Computed values

| compound | space group | case | method | remark | result |
|---|---|---|---|---|---|
| KI2O5F | P21 | - | r2SCAN+rVV10 | without LO-TO splitting | highest zone-center phonon frequency 853 cm-1 |
| Ra3Ga3NbSi2O14 | P1 | - | DFT (r2SCAN) | - | density 6.17 g/cm³; energy above competing phases 20 meV/atom; cohesive energy 5.78 eV/atom |
| Br2Cl6I3Sb | #2 | - | r2SCAN+rVV10 | - | net magnetic moment 0.0 μB/atom |
| RhAu3Sn4 | P2/m | - | r2SCAN+rVV10 | - | net magnetic moment 0.0 μB/atom |
| niobium pentoxide | #1 | - | DFT (r2SCAN) | - | net magnetic moment 0.0 μB/atom |
| C3Nb4 | #221 | - | DFT (r2SCAN) | - | density 7.69 g/cm³; energy above competing phases 178 meV/atom; cohesive energy 7.44 eV/atom; states at Fermi level 0.60 per eV per atom |
| Ra2SrCl6 | P-3m1 | - | r2SCAN+rVV10 | - | volume 33 Å³/atom |
| Zr2InC MAX phase | P63/mmc | wavelength: 450, thickness: 10 | PBEsol, from the optical spectrum | - | plasma energy of the free electrons 3.73 eV |
| HfSeS2 | P21/m | - | r2SCAN+rVV10 | - | static dielectric constant 10 |
| Br4Mg5Sb2 | #5 | - | r2SCAN+rVV10 | - | density 3.22 g/cm³; energy above competing phases 159 meV/atom; cohesive energy 2.87 eV/atom |
| scheelite-type lutetium arsenate | - | - | DFT (r2SCAN) | - | net magnetic moment 0.0 μB/atom |
| yttrium dialuminide | #194 | - | DFT (r2SCAN) | - | share of sunlight that a flat surface absorbs 41 %; plasmonic quality −ε1/ε2 at 633 nm 0.00; reflectance at 633 nm 56 %; transmittance of daylight through a film 10 nm thick 18 %; contrast of the reflectance between polarisations at 633 nm 7 points; mean ε2 of the transitions between bands from 800 to 2500 nm 35.8 |
| NaHS | P21/m | - | rev-vdW-DF2 | - | volume 17 Å³/atom |
| AcO2Rb | #166 | temperature: 300, doping: 20 | scattering in proportion to the density of states in r2SCAN with spin-orbit coupling | - | Seebeck coefficient with 10²⁰ electrons per cm³ at 300 K, with scattering in proportion to the density of states -19 μV/K; Seebeck coefficient with 10²⁰ holes per cm³ at 300 K, with scattering in proportion to the density of states 183 μV/K |
| At6K2Pt | #225 | - | r2SCAN+rVV10 | - | net magnetic moment 0.0 μB/atom |
| DyNaPb2 | #123 | - | PBEsol, at 300 K with vibrations | - | volume at 300 K with vibrations by PBEsol 28.03 Å³ per atom |
| Ca5Sb3H | I4/mcm | - | hybrid DFT (HSE06) | - | volume 28 Å³/atom |
| Ru2ScSi2 | #139 | - | DFT (r2SCAN) | - | highest vibration at Γ, without the longitudinal shift 463 cm⁻¹; lowest optical vibration 137 cm⁻¹; frequency of Sc in step with its own copies 133 cm⁻¹ |
| AcLiO6Ti2 | #146 | - | DFT (r2SCAN) | - | net magnetic moment 0.0 μB/atom |
| ordered GaI0.5Br0.5 | #2 | - | r2SCAN+D4 | - | holes' least distance to the next band, among the states near their edge 1.80 eV; hole mass in the lightest direction 0.08 mₑ; hole mass in the heaviest direction 2.27 mₑ; holes' distance to the next band at their edge 1.90 eV; mean hole mass within the layers 0.15 mₑ; distance from the electrons' edge to the other spin's 0.00 eV |
| sulvanite-type copper niobium selenide | - | - | hybrid DFT (HSE06) | - | electronic permittivity 5.90; lowest optical vibration at Γ 73 cm⁻¹; highest vibration at Γ, with the longitudinal shift 328 cm⁻¹; polar coupling factor 1/ε∞ − 1/ε0 0.0078 |
| NaCuS | Cmcm | - | an independent-particle absorption spectrum (r2SCAN+rVV10, shifted to HSE06's gap) | by direct transitions alone, 0.73 eV above the indirect gap | photon energy at which absorption reaches 1 per μm 3.40 eV |
| selenium disulfide | #164 | - | hybrid DFT (HSE06) | - | theoretical band gap 1.1 eV |
| LiCa2NiN2 | Pmmm | - | DFT (r2SCAN) | - | density 3.18 g/cm³; energy above competing phases -11 meV/atom; cohesive energy 4.11 eV/atom |
| AuGeLi | #216 | - | DFT-PBE | - | volume 19 Å³/atom |
| CaNPt | #131 | - | PBEsol, harmonic | - | lowest optical phonon at Γ (negative if imaginary) by PBEsol 63 cm⁻¹; highest phonon at Γ without the LO shift by PBEsol 900 cm⁻¹; lowest phonon among the waves that double the cell (negative if imaginary) by PBEsol 43 cm⁻¹; most imaginary phonon (negative, or 0 if there is none) by PBEsol 0 cm⁻¹; top of the phonon spectrum by PBEsol 1003 cm⁻¹; mean phonon frequency by PBEsol 277 cm⁻¹ |
| K2Pb2S3 | P2/c | - | DFT (r2SCAN) | - | highest vibration at Γ, without the longitudinal shift 268 cm⁻¹; frequency of the strongest infrared line 198 cm⁻¹; share of the strongest infrared line in the strength of all 31 %; strength of the strongest infrared line 703 km/mol per formula unit; strength per volume of all the infrared lines 9.73 km/mol per Å³ |
| BiTaO4 | P-1 | - | DFT (r2SCAN) | - | bulk modulus 102 GPa |
| MoO12Ti3Y2 | #4 | - | hybrid DFT (HSE06) | - | theoretical least direct gap 3.76 eV |
| thorium nitride bromide | #129 | temperature: 300 | Boltzmann equation in PBEsol | - | mean lattice thermal conductivity at 300 K by the Boltzmann equation in PBEsol 7.06 W/(m K) |
| Cs3FH4Hg | #140 | - | hybrid DFT (HSE06) | - | theoretical least direct gap 4.50 eV |
| GeN2Y2 | #129 | - | r2SCAN+rVV10 | - | volume 15 Å³/atom |